{"compound": "isolated Y⁰–Tl⁰ atom pair", "system": "lowest electronic state found, head-on collision, by centre-of-mass energy", "method": "scalar-relativistic r²SCAN", "remark": "not checked against measurements", "distance of closest approach at 300 eV [Å]": 0.982, "distance of closest approach at 1000 eV [Å]": 0.733, "distance of closest approach at 3000 eV [Å]": 0.532}
{"compound": "isolated O⁰–Fe⁰ atom pair", "system": "lowest electronic state found, head-on collision, by centre-of-mass energy", "method": "scalar-relativistic LDA", "remark": "not checked against measurements", "distance of closest approach at 1 eV [Å]": 1.176, "distance of closest approach at 3 eV [Å]": 1.139, "distance of closest approach at 10 eV [Å]": 1.047, "distance of closest approach at 30 eV [Å]": 0.907, "distance of closest approach at 100 eV [Å]": 0.713, "distance of closest approach at 300 eV [Å]": 0.546}
{"compound": "an isolated pair of neutral I and Ta atoms", "system": "lowest electronic state found, head-on collision, by centre-of-mass energy", "method": "scalar-relativistic r²SCAN", "remark": "not checked against measurements; lacks spin-orbit coupling, which matters here", "distance of closest approach at 1 eV [Å]": 2.036, "distance of closest approach at 3 eV [Å]": 1.957, "distance of closest approach at 10 eV [Å]": 1.788, "distance of closest approach at 30 eV [Å]": 1.564, "distance of closest approach at 100 eV [Å]": 1.270, "distance of closest approach at 300 eV [Å]": 1.002}
{"compound": "isolated As⁰–Y⁰ atom pair", "system": "lowest electronic state found, head-on collision, by centre-of-mass energy", "method": "scalar-relativistic MP2", "remark": "not checked against measurements; less sure, as one determinant describes the pair poorly", "distance of closest approach at 30 eV [Å]": 1.406}
{"compound": "isolated Cl⁰–Tl⁰ atom pair", "system": "lowest electronic state found, head-on collision, by centre-of-mass energy", "method": "scalar-relativistic MP2", "remark": "not checked against measurements; lacks spin-orbit coupling, which matters here", "distance of closest approach at 1 eV [Å]": 1.823, "distance of closest approach at 3 eV [Å]": 1.755, "distance of closest approach at 10 eV [Å]": 1.603, "distance of closest approach at 30 eV [Å]": 1.388, "distance of closest approach at 100 eV [Å]": 1.105}
{"compound": "isolated Mn⁰–Co⁰ atom pair", "system": "lowest electronic state found, head-on collision, by centre-of-mass energy", "method": "scalar-relativistic CCSD(T)", "remark": "not checked against measurements; less sure, as one determinant describes the pair poorly", "distance of closest approach at 1 eV [Å]": 1.906, "distance of closest approach at 3 eV [Å]": 1.618, "distance of closest approach at 10 eV [Å]": 1.353}
{"compound": "isolated Zn⁰–As⁰ atom pair", "system": "lowest electronic state found, head-on collision, by centre-of-mass energy", "method": "scalar-relativistic PBE0", "remark": "not checked against measurements", "distance of closest approach at 1 eV [Å]": 1.924, "distance of closest approach at 3 eV [Å]": 1.748, "distance of closest approach at 10 eV [Å]": 1.511, "distance of closest approach at 30 eV [Å]": 1.267, "distance of closest approach at 100 eV [Å]": 1.006, "distance of closest approach at 300 eV [Å]": 0.798}
{"compound": "isolated Y⁰–Zr⁰ atom pair", "system": "lowest electronic state found, head-on collision, by centre-of-mass energy", "method": "scalar-relativistic MP2", "remark": "not checked against measurements", "distance of closest approach at 1 eV [Å]": 1.893, "distance of closest approach at 3 eV [Å]": 1.813, "distance of closest approach at 30 eV [Å]": 1.434, "distance of closest approach at 100 eV [Å]": 1.162, "distance of closest approach at 300 eV [Å]": 0.909, "distance of closest approach at 1000 eV [Å]": 0.648}